Computed values

[PBEsol] (100) ordered PdGe₀.₅Si₀.₅ surface (Pmn2₁, orthorhombic), 5.2 Å thick: surface formation energy = 1.40 J m⁻²